Calculated properties

## Sn$_{2}$La$_{4}$Ca$_{2}$AsN in I4/mmm
WC results
calculated band gap: 0.00 eV

## NbMoCuAl3 in R3m
PBEsol results
calculated band gap: 0.00 eV

## Sn$_{2}$InPtBa in Imm2
r2SCAN+SOC results
remark: doubtful: it includes the strain energy of another functional's geometry
formation energy: -0.72 eV/atom

## Zr$_{2}$NbCN$_{2}$ in I4mm
r2SCAN results
density of states within about 0.2 eV of the Fermi level: 0.311 states/eV per atom
Drude plasma energy (mean over directions): 6.504 eV
Drude plasma energy (in the basal plane): 7.550 eV
Drude plasma energy (along c): 3.592 eV
resistivity times mean free path, ρλ (mean over directions): 9.249 10⁻¹⁶ Ω m²
resistivity times mean free path, ρλ (in the basal plane): 7.086 10⁻¹⁶ Ω m²

## Sr2Au2Zn3Si3 in C2
LDA results
density of states within about 0.4 eV of the Fermi level: 0.348 states/eV per atom

## Al$_{2}$MgO$_{4}$ in R3m
r2SCAN results
calculated smallest direct gap: 5.491 eV

## MoRu in P21/m
PBEsol results
density of states within about 0.2 eV of the Fermi level: 1.058 states/eV per atom
Drude plasma energy (mean over directions): 7.662 eV
resistivity times mean free path, ρλ (mean over directions): 5.105 10⁻¹⁶ Ω m²

## Ga$_{4}$InP$_{3}$Sb$_{2}$ in R3m, +3% biaxial strain in the (0001) plane, other dimensions held
PBEsol results
energy relative to the unstrained cell: 19.83 meV/atom
mean in-plane stress, positive in tension: 4.040 GPa

## AlScN$_{2}$ in Cmmm
PBEsol results
bulk modulus: 227 GPa

## Ag2HgGeTe4 in I-4, +1.5% biaxial strain in the (001) plane, other dimensions held
SG4 results
energy relative to the unstrained cell: 3.942 meV/atom
mean in-plane stress, positive in tension: 1.362 GPa

## CaPbSe2 in R-3m
PET-OMat-S (machine-learned potential) results
remark: without LO-TO splitting
highest zone-center phonon: 188 cm-1

## GaIn$_{2}$P$_{3}$ in I$\bar{4}$m2
PBEsol results
volume: 23.5 Å³/atom

## Pb$_{4}$GeTe$_{5}$ in I4/mmm
r2SCAN results
formation energy: -0.38 eV/atom

## SnCdNa$_{2}$S$_{4}$ in I$\bar{4}$
r2SCAN+D3(BJ) results
mean electronic relative permittivity: 4.150
long-wavelength refractive index (mean over directions): 2.037
birefringence (extraordinary less ordinary index): 0.033

## YLa$_{2}$Sc in I$\bar{4}$m2
PBEsol results
remark: doubtful: the average over energy may be far from the value at the Fermi level itself, and can even change the other way
density of states within about 0.2 eV of the Fermi level: 1.793 states/eV per atom

## Zn$_{3}$CdS$_{3}$Se in R3m, +4.5% shear strain between [0001] and [11-20]
PBEsol results
remark: without LO-TO splitting
highest zone-center phonon: 335 cm-1